Calculated properties

| crystal | space group | method | result |
|---|---|---|---|
| Rb2AgPS4 | P-1 | r2SCAN+rVV10 | distance between the nearest phosphorus and sulfur atoms 2.03 Å; distance between the nearest silver and sulfur atoms 2.46 Å; distance between the nearest rubidium and sulfur atoms 3.25 Å |
| Al3CrS6 | R3 | DFT-r2SCAN | distance between the nearest aluminum and sulfur atoms 2.38 Å; distance between the nearest chromium and sulfur atoms 2.39 Å |
| CsCeS2 | R-3m | r2SCAN+rVV10 | distance between the nearest cerium and sulfur atoms 2.88 Å; distance between the nearest cesium and sulfur atoms 3.51 Å |
| tetragonal BaNi2As2 | I4/mmm | DFT-r2SCAN | distance between the nearest nickel and arsenic atoms 2.34 Å; distance between the nearest barium and arsenic atoms 3.45 Å |
| GaCrO3 | C2/c | r2SCAN+U | distance between the nearest gallium and oxygen atoms 1.82 Å; distance between the nearest chromium and oxygen atoms 1.93 Å |
| BiAsTe3 | P21/m | r2SCAN+rVV10 | distance between the nearest arsenic and tellurium atoms 2.75 Å; distance between the nearest bismuth and tellurium atoms 3.00 Å |
| PrNi2B2C | I4/mmm | DFT-r2SCAN | distance between the nearest boron and carbon atoms 1.50 Å; distance between the nearest nickel and boron atoms 2.10 Å; distance between the nearest praseodymium and carbon atoms 2.63 Å |
| AlB2-type MgB2 | P6/mmm | DFT-r2SCAN | smallest boron–boron separation d_min 1.77 Å; distance between the nearest magnesium and boron atoms 2.49 Å |
| CrNbO4 | C2/m | r2SCAN+U | distance between the nearest niobium and oxygen atoms 1.79 Å; distance between the nearest chromium and oxygen atoms 1.93 Å |
| Th2AlH4 | I4/mcm | DFT-r2SCAN | smallest hydrogen–hydrogen separation d_min 1.95 Å; distance between the nearest thorium and hydrogen atoms 2.31 Å; distance between the nearest aluminum and hydrogen atoms 3.07 Å |
| Ag2HgGeTe2S2 | C2 | r2SCAN+rVV10 | distance between the nearest germanium and sulfur atoms 2.24 Å; distance between the nearest silver and sulfur atoms 2.49 Å; distance between the nearest germanium and tellurium atoms 2.61 Å; distance between the nearest mercury and sulfur atoms 2.69 Å |
| In4SnS8 | R3m | DFT-r2SCAN | distance between the nearest indium and sulfur atoms 2.47 Å; distance between the nearest tin and sulfur atoms 2.50 Å |
| CuCoAlSe4 | P4122 | DFT-r2SCAN | distance between the nearest copper and selenium atoms 2.37 Å; distance between the nearest cobalt and selenium atoms 2.39 Å; distance between the nearest aluminum and selenium atoms 2.51 Å |
| Th2N2S | P-3m1 | DFT-r2SCAN | distance between the nearest thorium and nitrogen atoms 2.38 Å; distance between the nearest thorium and sulfur atoms 3.07 Å |
| CaAgAs | P-62m | DFT-r2SCAN | distance between the nearest silver and arsenic atoms 2.75 Å; distance between the nearest calcium and arsenic atoms 2.98 Å |
| monoclinic CaFeO3 | - | r2SCAN+U | distance between the nearest iron and oxygen atoms 1.90 Å; distance between the nearest calcium and oxygen atoms 2.34 Å |
| ErBiSe3 | P21/m | r2SCAN+rVV10 | distance between the nearest erbium and selenium atoms 2.77 Å; distance between the nearest bismuth and selenium atoms 2.81 Å |
| Ta2O5 | Pmmn | DFT-r2SCAN | distance between the nearest tantalum and oxygen atoms 1.86 Å |
| SrY2F8 | C2/m | DFT-r2SCAN | distance between the nearest yttrium and fluorine atoms 2.24 Å; distance between the nearest strontium and fluorine atoms 2.53 Å |
| VO2 | C2/m | r2SCAN+U | distance between the nearest vanadium and oxygen atoms 1.74 Å |
| CaAg2ZrF8 | I-4 | DFT-r2SCAN | distance between the nearest zirconium and fluorine atoms 2.11 Å; distance between the nearest silver and fluorine atoms 2.29 Å; distance between the nearest calcium and fluorine atoms 2.36 Å |
| CaAgAsO4 | Cmcm | DFT-r2SCAN | distance between the nearest arsenic and oxygen atoms 1.68 Å; distance between the nearest silver and oxygen atoms 2.28 Å; distance between the nearest calcium and oxygen atoms 2.31 Å |
| CaRh3B2 | P6/mmm | DFT-r2SCAN | distance between the nearest rhodium and boron atoms 2.17 Å; smallest calcium–calcium separation d_min 2.91 Å |
| PoO2 | Fm-3m | DFT-r2SCAN | distance between the nearest polonium and oxygen atoms 2.36 Å |
| Bi6RuO12 | P-1 | DFT-r2SCAN | distance between the nearest ruthenium and oxygen atoms 1.91 Å; distance between the nearest bismuth and oxygen atoms 2.14 Å |
| Ag3TaSe2S2 | Cmm2 | r2SCAN+rVV10 | distance between the nearest tantalum and sulfur atoms 2.32 Å; distance between the nearest tantalum and selenium atoms 2.48 Å; distance between the nearest silver and sulfur atoms 2.51 Å |
| BaAg2GeSe4 | I222 | r2SCAN+rVV10 | distance between the nearest germanium and selenium atoms 2.36 Å; distance between the nearest silver and selenium atoms 2.58 Å; distance between the nearest barium and selenium atoms 3.39 Å |
| Ca2InN | Cmcm | DFT-r2SCAN | distance between the nearest calcium and nitrogen atoms 2.35 Å; smallest indium–indium separation d_min 2.93 Å |
| ZnCrVO4 | Imma | r2SCAN+U | distance between the nearest zinc and oxygen atoms 1.97 Å; distance between the nearest chromium and oxygen atoms 2.00 Å; distance between the nearest vanadium and oxygen atoms 2.01 Å |
| Sr2Bi2O2Se3 | C2/m | DFT-r2SCAN | distance between the nearest bismuth and oxygen atoms 2.08 Å; distance between the nearest strontium and oxygen atoms 2.47 Å; distance between the nearest bismuth and selenium atoms 2.90 Å |
| Ba2YCu4O8 | Cmmm | DFT-r2SCAN | distance between the nearest copper and oxygen atoms 1.82 Å; distance between the nearest yttrium and oxygen atoms 2.40 Å; distance between the nearest barium and oxygen atoms 2.74 Å |
| EuClF | P4/nmm | DFT-r2SCAN | distance between the nearest europium and fluorine atoms 2.50 Å; distance between the nearest europium and chlorine atoms 3.07 Å |